Simulation summary

Within HSE06, Nb4CdCaO12 (No. 12) (remark: doubtful: it includes the strain energy of another functional's geometry) is found to have a mixing enthalpy with respect to P-31m CaNb2O6 and P-31m CdNb2O6 of 1.260 meV atom⁻¹.